With HSE06 ΔSCF on r2SCAN+rVV10 geometries, we obtain for a C atom (bonded to 3 H and Si; C-Si 1.85 Å) of intact adsorbed SiMe3(NHSiMe3) on bare, unpassivated amorphous InGaZnO4 (coverage = 0.86/nm2) (remark: its lab check passed, but had no case like this; one small patch, and a learned potential made the glass; a bond of the surface opens) an E_B(C 1s) (adsorbate-free surface E_vac = 0, calibrated to one experimental line) of 289.36 eV.